Simulation summary

We ran B3LYP-D4/C-PCM on the second transition state in the aqueous cleavage of the Si-O bond of Si(OSiH3)2F-OSiH3 (a cluster model of SiO2) by HF with HCl (3 further explicit waters, etchant at 1 mol/L, its parts already together, associative path; at this point: H transfer) and found that its r(Si–O_leaving) is 1.821 Å and its magnitude of the imaginary frequency ν‡ is 487 cm-1. We ran DD-PBE0 on N on O's site in amorphous In-Ga-Zn oxide (In:Ga:Zn = 2:1:1) (at an O site originally bonded to Ga at 1.83 Å, Ga at 1.88 Å, In at 2.12 Å) (remark: a learned potential made the glass; not checked against measurements, and a related check on crystals missed; a single hole may be bound too weakly; one site in one model) and found that its effective correlation energy U_eff is -0.20 eV. We ran r²SCAN on an O atom (bonded to 2 Ga and 1 Zn; 2.41 Å from the defect) at an O vacancy (charge +2; the missing O was bonded to 2 Ga and 1 Zn; nearest metals Ga at 1.9 Å, Ga at 2.0 Å, Zn at 2.7 Å, Zn at 2.8 Å and Zn at 3.2 Å) in non-crystalline InGaZnO4 formed by cooling at 3 kelvin per picosecond (remark: not checked against measurements; a learned potential made the glass; without the cell's charged background, about 0.2 eV higher per unit of positive charge; with the core hole its sign may differ) and found that its initial-state O 1s core-level binding energy shift relative to the O average in the defect-free film is 0.75 eV and its O 1s binding energy shift in the initial-state approximation, relative to the same atom without the defect is 0.30 eV. When a C atom (bonded to 1 H at 1.11 Å and 3 Si at 1.90 to 1.97 Å; bonded to the added H; 3.8 Å into the 4H-SiC from the interface at the Si face (0001) of 4H-SiC) at interstitial H (charge +1; 4.5 Å into the 4H-SiC from the interface at the Si face (0001) of 4H-SiC) in a stack of nitrided SiO2 on the polar faces of 4H-SiC is calculated with r2SCAN ΔSCF on HSE06 geometries (remark: atoms' shifts narrowly missed their lab check; one small model of the interface), the defect-induced shift in the C 1s binding energy of the same atom is 1.60 eV.